Simulation summary

Task: estimate the r2SCAN result for C15 ZrCo2(100) surface [Fd-3m] (terminated by a half layer of Zr over 2 Co).
Answer: outward displacement of the outermost Zr atoms relative to the slab centre -0.31 angstrom

Q: What does r2SCAN give for BaAl4S7(100) surface [Pmn21] (terminated by a half layer of BaS over AlS2)?
A: The outward displacement of the outermost S atoms relative to the slab centre is 0.08 angstrom and the outward displacement of the outermost Ba atoms relative to the slab centre is -0.41 angstrom.

Task: estimate the r2SCAN+U result for SrV2O(PO4)2(001) surface [Pnma] (terminated by O over O and VO2P).
Answer: occupied surface-state energy relative to the VBM 0.11 eV and azimuthally averaged tensile surface stress 0.6 N/m

Task: estimate the r2SCAN+rVV10 result for SrIr [R-3m].
Answer: single-layer thickness (outermost atoms, center to center) 3.87 angstrom, lattice strain on going from bulk to free-standing monolayer 1.1 %, interlayer spacing in the crystal 8.19 angstrom and nearest atom-pair distance across the interlayer gap 4.82 angstrom

Task: estimate the HSE06 result for F incorporated on the Se sublattice (F_Se) in bismuth oxyselenide (Bi2O2Se) [C2/c].
Answer: (0/+) defect level above the top of the valence band 1.61 eV and (0/+) defect level below the bottom of the conduction band 0.00 eV

Q: What does r2SCAN give for KAsOF4(001) surface [P21/c] (terminated by 2 F over KF)?
A: The surface energy per unit area is 0.14 J m-2.

Q: What does r2SCAN give for the (001) surface of Ruddlesden-Popper Sr2SnO4 [I4/mmm] (ending in O over Sr)?
A: The surface energy per unit area is 0.88 J m-2.

Task: estimate the r2SCAN result for a Mg–vacancy defect pair (Mg_Al–V_La) in rhombohedral lanthanum aluminate [R-3c].
Answer: E_b (Mg_Al[-] + V_La[2-] → (Mg_Al-V_La)[3-], positive = bound) -0.19 eV and E_b (Mg_Al[-] + V_La[3-] → (Mg_Al-V_La)[4-], positive = bound) -0.33 eV

Task: estimate the r2SCAN result for Ba2IrCuAl4(100) surface [Amm2] (terminated by Al over BaCu).
Answer: vacuum work function 3.42 eV

Task: estimate the r2SCAN result for KNaGeO3(010) surface [Pna21] (terminated by K over O).
Answer: surface energy per unit area 0.53 J m-2

Task: estimate the r2SCAN+U+rVV10 result for Co3MnO8 [R-3m].
Answer: E_exf per unit area 22.2 meV/Å^2, E_exf per atom 51 meV/atom, monolayer ionization energy 8.77 eV and monolayer electron affinity 7.01 eV

Task: estimate the r2SCAN+U result for α-iron(III) fluoride(11-20) surface (terminated by 2 F over F).
Answer: surface energy per unit area 0.78 J m-2

Task: estimate the r2SCAN with HSE06 band edges result for a Br self-interstitial (Br_i) in Pb2(BO3)Br [P321] (in the growth that favours it most).
Answer: E_f(q = 0, E_F = E_VBM) 1.88 eV and E_f(q = -1, E_F = E_VBM) 2.96 eV

Q: What does r2SCAN with HSE06 band edges give for an interstitial H atom (H_i) in BaHfSi3O9 [P-6c2] (in the growth that favours it most)?
A: The formation energy with the Fermi level at midgap is 1.24 eV.

Q: What does r2SCAN give for a random substitutional alloy of ZnSn0.375Si0.625P2 [I-42d]?
A: The V/N is 20.2 A^3/atom.

Task: estimate the r2SCAN with HSE06 band edges result for Pr incorporated on the Zn sublattice (Pr_Zn) in zinc orthotitanate (Zn2TiO4) [P4322] (site 4c at 0.25 0.25 0.62, in the growth that favours it most) (remark: further charges may be stable).
Answer: formation energy with the Fermi level at midgap 0.67 eV

Q: What does r2SCAN+rVV10 give for rhombohedral bismuth telluride(0001) surface (terminated by Te over Bi)?
A: The surface energy per unit area is 0.15 J m-2.

Q: What does r2SCAN give for Ca3Ga2O6(001) surface [I4/mmm] (terminated by O over Ca, from the bulk band edges)?
A: The IP is 4.87 eV.

Q: What does r2SCAN give for Ag2AuSiS4(101) surface [I-42m] (terminated by S over Ag and, on the other side, terminated by Au over S)?
A: The average surface formation energy is 0.25 J m-2 and the average of the principal surface stresses (mean of both faces, tension positive) is -0.2 N/m.

Task: estimate the r2SCAN+rVV10 with HSE06 band edges result for interstitial O in V2O3(SeO3)2 [P21/c] (in the growth that favours it most).
Answer: E_f(q = +4, E_F = E_VBM) -0.31 eV, E_f(q = +3, E_F = E_VBM) -0.29 eV, E_f(q = +1, E_F = E_VBM) 1.25 eV and E_f(q = 0, E_F = E_VBM) 1.88 eV

Task: estimate the HSE06 result for N incorporated on the O sublattice (N_O) in LuBiO3 [C2/c] (site 8f at 0.08 0.17 0.08).
Answer: (2+/3+) defect level above the top of the valence band 1.19 eV, (2+/3+) defect level below the bottom of the conduction band 2.91 eV, (-/0) defect level above the top of the valence band 1.67 eV and (-/0) defect level below the bottom of the conduction band 2.43 eV

Q: What does r2SCAN with HSE06 band edges give for Si incorporated on the Ga sublattice (Si_Ga) in calcium gallate (CaGa2O4) [Pna21] (site 4a at 0.09 0.69 0.67, in the growth that favours it most) (remark: further charges may be stable)?
A: The formation energy with the Fermi level at midgap is -1.10 eV.

Q: What does r2SCAN with HSE06 band edges give for Ca incorporated on the Si sublattice (Ca_Si) in α-silicon nitride (site 6c at 0.08 0.51 0)?
A: The zero-phonon line for electron capture in charge state -1 is 3.00 eV, the structural relaxation energy after a defect of charge -1 captures an electron is 0.87 eV, the average phonon energy for electron capture in charge state -1 is 91 meV, the lower bound to the Huang-Rhys S factor for electron capture at a centre in charge state -1 is 9.5, the classical NMP barrier (e⁻ capture, initial charge state -1) is 1.32 eV and the PL peak position for radiative electron capture by the -1 charge state is 2.14 eV.

Task: estimate the HSE06 result for Ca on Y's site next to a vacancy of O in cubic Y2O3 [Ia-3] (remark: shallow levels aren't counted).
Answer: most positive stable net charge 1 e and lower limit of the stable charge-state range -1 e

Task: estimate the r2SCAN result for a self-trapped hole in Cu2BeSiS4 [I-42m] (remark: no self-trapped carrier was found).
Answer: energy gain of the trapped state over the delocalized state 0.00 eV

Task: estimate the r2SCAN+rVV10 with HSE06 band edges result for interstitial Ba in BaMg2Bi2 [P-3m1] (remark: further charges may be stable).
Answer: (+/2+) defect level above the top of the valence band 1.10 eV, (+/2+) defect level below the bottom of the conduction band 0.02 eV, (0/+) defect level above the top of the valence band 1.12 eV and (0/+) defect level below the bottom of the conduction band 0.00 eV

Q: What does r2SCAN give for the (100) surface of Ba4Sn3O10 [Cmce] (ending in half a plane of O over 2 O and Ba4Sn3O4)?
A: The outward displacement of the outermost O atoms relative to the slab centre is -0.42 angstrom.

Q: What does r2SCAN+rVV10 give for AgIn3P2Te2(114) surface [P-4m2] (terminated by In over PTe, from the bulk band edges)?
A: The electron affinity is 4.65 eV.

Task: estimate the r2SCAN result for matlockite-type praseodymium oxychloride(001) surface (terminated by Cl over Pr) (remark: 4f levels left out).
Answer: azimuthally averaged tensile surface stress 1.7 N/m

Q: What does r2SCAN give for Cu2CdSiSeS3(111) surface [Cm] (terminated by S over Si, from the bulk band edges)?
A: The electron affinity is 4.10 eV.

Q: What does r2SCAN give for LaPdAs(10-10) surface [P63/mmc] (terminated by PdAs over 2 La)?
A: The outward displacement of the outermost Pd atoms relative to the slab centre is -0.36 angstrom and the outward displacement of the outermost As atoms relative to the slab centre is -0.06 angstrom.

Q: What does DD-RSH-CAM give for F incorporated on the O sublattice (F_O) in magnesium selenite (MgSeO3) [Pnma] (site 8d at 0.18 0.08 0.36)?
A: The (0/+) defect level above the top of the valence band is 3.15 eV, the (0/+) defect level below the bottom of the conduction band is 3.95 eV, the (-/0) defect level above the top of the valence band is 4.58 eV and the (-/0) defect level below the bottom of the conduction band is 2.52 eV.